Q: What does rev-vdW-DF2 give for CoH(PF₃)₄ adsorbed on the Si-terminated CoSi₂(111) surface precovered with 16.1 Si atoms/nm² (1.49 nm² surface supercell)?
A: The longest Co-P bond length within the adsorbate is 2.08 Å, the longest F-P bond length within the adsorbate is 1.58 Å and the Co-H bond length within the adsorbate is 1.52 Å.